DFT results

Rh$_{3}$CoAl$_{4}$ intermetallic (space group P4/mmm), neutral aluminum vacancy defect (8-fold site), 32-atom cell by r2SCAN meta-GGA -> mean outward shift of the defect site's first shell of neighbours -0.018 Å, largest shift of a host atom 0.093 Å
vanadium tantalum oxide (VTaO$_{4}$) (space group P2/c), neutral vanadium antisite on the tantalum site, 24-atom cell by r2SCAN meta-GGA -> mean outward shift of the defect site's first shell of neighbours -0.010 Å, largest shift of a host atom 0.117 Å
TaRu$_{3}$IrCo$_{3}$ intermetallic (space group P-4m2), neutral cobalt vacancy defect (next to 4 Co, 4 Ir and 4 Ru), 32-atom cell by r2SCAN meta-GGA -> mean outward shift of the defect site's first shell of neighbours -0.018 Å, largest shift of a host atom 0.093 Å
Y$_{4}$S$_{3}$O$_{4}$ (space group Amm2), neutral yttrium vacancy defect (site 2 of 3), 33-atom cell by r2SCAN meta-GGA -> mean outward shift of the defect site's first shell of neighbours 0.240 Å, largest shift of a host atom 1.082 Å